First-principles data

With r2SCAN, we obtain for HfCuGe (I4/mmm) a density of 10.96 g/cm³, an energy above competing phases of -54 meV/atom, a cohesive energy of 5.26 eV/atom and a states at Fermi level of 0.24 per eV per atom.

Calculations on intermetallic YPt2In (Fm-3m, no. 225) (wavelength: 633, thickness: 10) with PBEsol yield a yellowness b* of 28, a chroma C* of 32, a share of sunlight that a flat surface absorbs of 30 %, a transmittance of daylight through a film 10 nm thick of 59 %, a width of the hyperbolic range of photon energy of 0.00 eV and a contrast of the reflectance between polarisations at 633 nm of 0 points.

Calculations on titanium niobium germanide (TiNb2Ge2) (P4/mbm, no. 127) (element: Ge) with PBEsol, harmonic yield a lowest optical phonon at Γ (negative if imaginary) by PBEsol of 109 cm⁻¹, a highest phonon at Γ without the LO shift by PBEsol of 323 cm⁻¹, a lowest phonon among the waves that double the cell (negative if imaginary) by PBEsol of 83 cm⁻¹, a most imaginary phonon (negative, or 0 if there is none) by PBEsol of 0 cm⁻¹, a top of the phonon spectrum by PBEsol of 323 cm⁻¹ and a mean phonon frequency by PBEsol of 208 cm⁻¹.

With r2SCAN, of the electrons alone, at long wavelengths, we obtain for CaP2Se6Sn (P-1, no. 2) a refractive index of 2.833 and a birefringence of 0.118.

Calculations on Re2Pt (P63/mmc) with phonons alone in PBEsol, at 300 K yield a mean free path of electrons at 300 K of 8.6 nm.

With HSE06, we obtain for post-perovskite CaO3Pt a theoretical least direct gap of 3.21 eV and a theoretical band gap with spin-orbit coupling of 3.14 eV.

Calculations on intermetallic Na2HgPb (Cmcm, no. 63) with HSE06 with spin-orbit coupling yield a band gap by HSE06 with spin-orbit coupling of 0.00 eV, an inversion energy by HSE06 (negative if inverted) of -0.17 eV and a topological band gap by HSE06 of 0.00 eV.

With r2SCAN+rVV10, harmonic, we obtain for CsBaSb (P63/mmc) (element: Ba) a lowest optical phonon at Γ (negative if imaginary) by r2SCAN of 42 cm⁻¹, a highest phonon at Γ without the LO shift by r2SCAN of 100 cm⁻¹, a lowest phonon among the waves that double the cell (negative if imaginary) by r2SCAN of 24 cm⁻¹, a most imaginary phonon (negative, or 0 if there is none) by r2SCAN of 0 cm⁻¹, a top of the phonon spectrum by r2SCAN of 128 cm⁻¹ and a mean phonon frequency by r2SCAN of 68 cm⁻¹.

With r2SCAN, we obtain for hafnium zirconium titanium hydride (Hf2ZrTiH4) (Cmmm, no. 65) a density of 8.67 g/cm³, an energy above competing phases of 27 meV/atom, a cohesive energy of 4.49 eV/atom and a states at Fermi level of 0.37 per eV per atom.

With an optimally tuned hybrid (PBE-based, with a spin-orbit correction), we obtain for Cu2BeGeS4 (I-42m) a theoretical excess of the least direct gap over the band gap, by the optimally tuned hybrid of 0.08 eV.

Calculations on BHO2 (P1, no. 1) with r2SCAN yield a density of 2.48 g/cm³, an energy above competing phases of 34 meV/atom and a cohesive energy of 5.53 eV/atom. As measured, BHO2 (I, cubic, P-43n) has a density of 2.486 g/cm³.

Calculations on lithium thallium selenide (Li7TlSe2) (I4/mmm, no. 139) (wavelength: 633, thickness: 10) with PBE yield a yellowness b* of 9, a chroma C* of 10, a share of sunlight that a flat surface absorbs of 59 %, a share of daylight that a film 10 nm thick passes of 53 % and a width of the hyperbolic range of photon energy of 1.12 eV.

Calculations on Cl9Cs3GeMn2 (Amm2, no. 38) with r2SCAN+rVV10 yield a largest atomic moment of 4.39 μB, a magnetisation of 0.00 T and a lead of parallel spins over the best other order of -47 meV per magnetic atom.

With PBE, we obtain for Mg2Al (P-62m) a theoretical band gap of 0.0 eV.

Calculations on intermetallic LiNiGa2 (Fm-3m, no. 225) with PBE yield a volume of 13 Å³/atom.

With HSE06, we obtain for ClF6HK2 (P-1, no. 2) a formation energy of -1.8 eV/atom.